Simulation summary

According to PBEsol, ZnAg₂SiO₄ (space group I-42m) has a theoretical E_g^dir of 0.656 eV.
According to PBEsol, Zr4PdAg (space group P4/mmm) has an atomic volume of 20.0 Å³ per atom.